Simulation summary

compound	symmetry	system	theory	work function [eV]
CHf3N2	Immm, #71	(0 0 1)-oriented surface, 9.6 Å thick film	LDA	2.79